Calculated properties

[r2SCAN+rVV10] Ga2GeSe2Br2 [R-3m]: G-modulus = 15 GPa, Young's modulus = 37 GPa
[r2SCAN+rVV10] Mg3GaN [Pm-3m, no. 221]: G-modulus = 60 GPa, Young's modulus = 146 GPa
[DFT-r2SCAN] InHf3N2 [P63/mmc]: G-modulus = 117 GPa, Young's modulus = 290 GPa
[DFT-r2SCAN] Na3Fe6Co18SiP14 [Cmm2, no. 35]: G-modulus = 95 GPa, Young's modulus = 234 GPa
[DFT-r2SCAN] CoRh2Zn [P4/mmm]: G-modulus = 85 GPa, Young's modulus = 225 GPa
[DFT-r2SCAN] Ta5Ni6Sn6 [Cm, no. 8]: G-modulus = 79 GPa, Young's modulus = 201 GPa
[DFT-r2SCAN] Sc5Ta2N8 [Immm, no. 71]: G-modulus = 162 GPa, Young's modulus = 388 GPa
[DFT-r2SCAN] Ni3Cu6Ag2Au2Al6 [I4/mmm, no. 139]: G-modulus = 50 GPa, Young's modulus = 134 GPa